Computed values

RhCu2 (P-3m1) by linear response in PBEsol -> electron-phonon coupling λ 0.26
BaSrNb2O6 (Fm-3m) by linear response in PBEsol -> electron-phonon coupling λ 0.21
Ba2ThP2 (R-3m) by linear response in PBEsol -> electron-phonon coupling λ 0.18
Th3Si2 (P4/mbm) by linear response in PBEsol -> electron-phonon coupling λ 0.44